Calculated properties

With r2SCAN, we obtain for CaSiAs2 (space group I-42d) a formation energy of -0.70 eV per atom.